La3CrTi3O12 [P1, no. 1] by r2SCAN+U => energy of formation -3.45 eV/atom